First-principles data

AlGaAs2O8 [I-4m2]; HSE06+BSE; n at 589 nm including e–h interaction 1.954
HfGe5N8 [I-4]; HSE06+BSE; n at 589 nm including e–h interaction 2.427